Ni₃Cu (I4/mmm, no. 139), +3% uniaxial strain along [110] by PBEsol → density of states within about 0.2 eV of the Fermi level 1.251 states/eV per atom, mean Fermi velocity 2.144 10⁵ m/s, spin polarisation near the Fermi level -69.98 %, largest spin moment on one atom 0.606 μB